Calculated properties

formula; space group; system; functional; remark; result
B4C (boron carbide); #8; interstitial Mn; DD-RSH-CAM; "a lower state may be missing; less sure for a partly filled d or f shell; a charge may not be stable; this method missed its lab check"; "transition level ε(2-/1-) measured from the VBM 3.93 eV; transition level ε(2-/1-) measured down from the CBM 0.09 eV"
aqueous conversion of [Ru(CH2N5)(CH3N5)(OH)2(H2O)2] (octahedral, doublet, ligand bound by 2 ring N, protonated at ring N) to [Ru(CH2N5)2(OH)(H2O)3] (octahedral, doublet, ligand bound by 2 ring N); -; "balanced by liquid water; ligand, in any protonation state: 5-aminotetrazolate"; r²SCAN-D4/SMD//B3LYP-D4 with no outer waters; not checked against measurements; standard Gibbs free energy change at 25 °C 12.8 kJ/mol
the reaction MoO2(acac)2* → MoO2(CH3C(O)CHC(CH2)O)(acac)* + H* on Mo(321) precovered with 5.4 Al per nm²; -; 1.67 nm² cell, acac: acetylacetonate; rev-vdW-DF2; "this method missed its lab check on clean surfaces' barriers; the clean surface was searched harder than the layer"; ΔΔE_TS (covered − clean, each vs. gas phase) 0.65 eV
LaAlO3 glass; -; reaction Al-O + CH3OH → Al-OCH3 + H-O of one molecule with one Al-O bond, at one 1.72 Å bond picked for a low transition state, with the attacked Al bonded to 4 O, and the leaving O to 1 Al and 2 La at angles of 103° and 143° to the bond; PBE0-D3(BJ) on r²SCAN+rVV10 geometries; "the same calculation in r2SCAN+rVV10 missed its lab check on reaction energies; a learned potential made the glass; other bonds change too; the search is unsure in glasses with a metal; the attacked bond doesn't fully break"; energy change on reaction, starting from the free gas and the gas-free glass (negative when favoured) 0.47 eV
HfZrO4 (HZO); #7; Y dopant on a Hf site neighboring a C dopant on an O site, polar orthorhombic phase, Hf and Zr in alternate (001) planes, charge 0, spin 1/2, on the O site with 2 Hf and 2 Zr at a mean 2.19 Å, about C1 symmetry, nucleus: Zr with 7 O at 1.99 to 2.28 Å, 4.54 Å from the atom with the most spin; DD-PBE0 on HSE06 geometries; this charge is never the stable one; net spin within the atom's Voronoi cell 0.005 electrons
amorphous Ga-Zn-O with Ga:Zn = 1:2; -; "Ga atom (bonded to 4 O; 3.04 Å from the defect) at interstitial H (charge +1; as a hydroxyl; nearest metals Zn at 2.3 Å, Zn at 2.5 Å, Ga at 2.6 Å, Zn at 2.8 Å and Zn at 2.9 Å)"; HSE06 on r²SCAN geometries; "such values missed their lab check; a learned potential made the glass"; ⁷¹Ga C_Q -12.4 MHz
ZrSiO4 (zirconium silicate); #141; Y dopant on a Zr site neighboring a N dopant on an O site, charge 0, spin 1, about Cs symmetry, nucleus: Y with 7 O at 2.20 to 2.38 Å and 1 N at 2.69 Å, part of the defect, 2.69 Å from the atom with the most spin; PBEsol on HSE06 geometries; -; net spin within the atom's Voronoi cell 0.014 electrons
pristine Ni(111); -; "band of the symmetric Ni-Mo stretch of Mo bonded to Cl, three Ni and two O (mixed with the motion of the slab's own bonds; one mode per cell) at the reacting site after the step MoO2Cl2 → MoO2Cl* + Cl*, 0.8 nm² cell"; rev-vdW-DF2; "not checked against measurements; the product may have lower forms"; integrated IR absorption intensity per cell, polarised along the surface normal 0.3 km/mol
SiO2(101) (α-cristobalite, 4.9 single silanols/nm²); -; band of the Si-O stretch of O bonded to Si and Zn (one mode per cell) at the reacting site after the step Zn-O-H* + HfCl4 → Zn-O-HfCl3* + HCl (earlier: ZnMe2 binds at O-H and loses Me as CH4, then H2O replaces the grafted group's Me with OH, releasing CH4), 1.6 nm² cell; r²SCAN+rVV10; "not checked against measurements; the product may have lower forms"; integrated IR absorption intensity per cell, polarised along the surface normal 140 km/mol
IrSi; Pnma; Mg on Si's site, rich limits set by the pure elements or spontaneous vacancies, ignoring other compounds; optB86b-vdW on r²SCAN geometries; not checked against measurements; "solution energy of Mg under Ir-rich conditions, relative to bulk Mg 0.15 eV; solution energy of Mg under Si-rich conditions, relative to bulk Mg 1.44 eV"
H-terminated Ge(111); -; "reaction GeH3SiH3(g) + H* → GeH3* + SiH4(g) (exchange with a surface group; the molecule's Ge atom gives one of its own H atoms to the leaving group, and takes the surface's) at a surface Ge atom, 1.25 nm² cell"; transition-state theory on ωB97M-V//r²SCAN+rVV10 with a CCSD(T) cluster correction; not checked against measurements; "log rate (base 10, s⁻¹ per free site) with the gas at 1 Torr as the initial state, at 300 °C -8.8; log rate (base 10, s⁻¹ per free site) with the gas at 1 Torr as the initial state, at 400 °C -7.0; log rate (base 10, s⁻¹ per free site) with the gas at 1 Torr as the initial state, at 500 °C -5.6; log10 of the rate constant in s⁻¹ from the adsorbed state at 300 °C -0.5; log10 of the rate constant in s⁻¹ from the adsorbed state at 400 °C 1.5; log10 of the rate constant in s⁻¹ from the adsorbed state at 500 °C 3.1"
SiOₓ glass (x = 1.75, simulated as Si40O70); -; reaction Si-O + H2 → Si-H + H-O of one molecule with one Si-O bond, at one 1.61 Å bond picked as typical, with the attacked Si bonded to 4 O, and the leaving O to 2 Si at an angle of 123° to the bond; r²SCAN+rVV10; "the glass is a bond-switching model; the highest of 2 saddles"; zero-point energy correction to the transition-state energy relative to the free gas and the empty glass 0.13 eV
bare Ag(111); -; ordered monolayer of the alkyne C20H38 (R-C≡CH → RCC* + ½ H2, R = octadecyl); BEEF-vdW on rev-vdW-DF2 geometries; "not checked against measurements; a small difference, which magnifies errors"; "reaction energy per additional molecule as coverage goes from 3.97 to 4.63 nm⁻² (negative if favourable) -1.0 eV; reaction energy per additional molecule as coverage goes from 4.63 to 5.56 nm⁻² (negative if favourable) -0.8 eV"
amorphous In-Ga-O with In:Ga = 2:1; -; "O atom (neighbours In at 2.19 Å (which has 6 O), In at 2.20 Å (5 O), In at 2.25 Å (6 O), In at 2.30 Å (6 O); 2.02 Å from the defect) at an O vacancy (charge +2; the missing O was bonded to 2 In and 2 Ga; nearest metals Ga at 2.3 Å, Ga at 2.3 Å, In at 2.4 Å, In at 2.4 Å and In at 3.6 Å)"; r2SCAN; "such values missed their lab check; a learned potential made the glass"; "C_Q(¹⁷O) 3.28 MHz; ηQ 0.87"
HfSiO4; I41/amd; La on Hf's site next to Si on Hf's site, charge -2, spin 1/2, about C1 symmetry, nucleus: O with 2 Si at 1.64 to 1.77 Å and 1 La at 2.41 Å, 1.77 Å from the atom with the most spin; HSE06; -; "a_iso(¹⁷O) -46.0 MHz; anisotropic part b of the ¹⁷O hyperfine interaction (A∥ = a_iso + 2b) -8.99 MHz; oxygen-17 quadrupole coupling constant (QCC) -5.05 MHz; quadrupolar asymmetry parameter ηQ 0.41; net spin within the atom's Voronoi cell 0.056 electrons; local s-channel spin population (PAW-sphere projection) 0.005 electrons"
baddeleyite (zirconia); -; Fe dopant on a Zr site, charge -1, 5 unpaired electrons; HSE06; -; "distance between Fe and its 7th closest O neighbour 2.54 Å; Fe–O stretching force constant for the 7th nearest O atom -2.5 eV/Å²"
the second transition state in the aqueous cleavage of the Si-C bond of SiF3-CH2Cl (a cluster model of a low-k film, as made or after a plasma) by HF2⁻; -; "3 further explicit waters, etchant at 1 mol/L, associative path; at this point: Si-F forms and H transfer"; ωB97M-V/SMD//B3LYP-D4; -; "WBI(Si–C_leaving) 0.69; IAO charge on the central Si atom 1.93 e; IAO charge on the leaving C -0.70 e; Wiberg bond index of the forming Si–F bond 0.17"
wurtzite aluminum nitride; #186; Hf dopant on an Al site neighboring a Ge dopant on an Al site, charge +1, spin 1/2, about C1 symmetry, nucleus: N with 3 Al at 1.89 to 1.92 Å and 1 Ge at 1.91 Å, 1.91 Å from the atom with the most spin; r²SCAN on HSE06 geometries; this charge is never the stable one; "quadrupolar coupling constant CQ for nitrogen-14 1.77 MHz; net spin within the atom's Voronoi cell 0.107 electrons"
interstitial H near the interface of Si3N4 on the polar faces of GaN; -; 3.7 Å into the GaN from interface 1, the Ga face, (0001), of GaN against Si3N4, bonded to 1 N at charge +1, bonded to 2 Ga at charge -1, Fermi level at the VBM of GaN, against H2 molecules; HSE06; "one site in one model; its depth differs with its charge; not checked against measurements"; E^f (q = -1) 4.89 eV
NbSi2 (niobium disilicide); #180; C40 structure, in shear on (0001) along [01-10], other stresses relaxed; PBEsol; not checked against measurements; γ_eng at τ_peak 20.5 %
OsAl intermetallic; #221; V_Os–Br complex; r²SCAN+rVV10 on rescaled r²SCAN geometries; "not checked against measurements; the small cell strains the interstitial, raising its energy"; "log10 of the vacancy-to-host-atom ratio at which half of the bromine is trapped at 100 °C -85.5; log10 of the vacancy-to-host-atom ratio at which half of the bromine is trapped at 400 °C -47.9; log10 of the vacancy-to-host-atom ratio at which half of the bromine is trapped at 800 °C -30.4"
hexagonal lanthanum oxide; #164; interstitial S, in the lowest form on its migration path; PBEsol; "a rival form or path lies close; not checked against measurements"; "V_rel (q = +2, EF = VBM) 18.2 Å^3; relaxation volume for q = +2, EF at the CBM 18.9 Å^3"
γ-InSe; R3m; B on Se's site, on the 3a site with 3 In neighbours at a mean 2.65 Å, in the growth that favours it most, with chemical potentials relative to the elements of 0 eV for B and -1.31 eV for Se; r²SCAN+rVV10 with HSE06 band edges; "the defect may not keep this charge in a larger cell; not checked against measurements"; defect formation energy at the valence band maximum (q = +1) 3.45 eV
Ru(0001), with a quarter layer of O in hcp hollows (2×2); -; band of the Hf-O stretch of O bonded to Hf and two Ru (one mode per cell) at the reacting site after the step HfCl4 → HfCl3* + Cl*, 1.0 nm² cell; rev-vdW-DF2; the product may have lower forms; ⟨d⟩ of the stretching bonds 1.955 Å